Simulation summary

| crystal | space group | case | functional | remark | ¹¹⁹Sn isotropic hyperfine parameter [MHz] | anisotropic part (A∥ − a)/2 of the ¹¹⁹Sn hyperfine interaction [MHz] |
|---|---|---|---|---|---|---|
| rutile SnO2 | P42/mnm | Al on Sn's site next to N on O's site, charge -1, spin 1/2, about C2v symmetry, nucleus: Sn with 5 O at 2.07 to 2.09 Å and 1 N at 2.11 Å, 2.11 Å from the atom with the most spin, mean of 2 alike | DD-PBE0 on HSE06 geometries | the isotropic part lacks core polarization | 466 | 11.3 |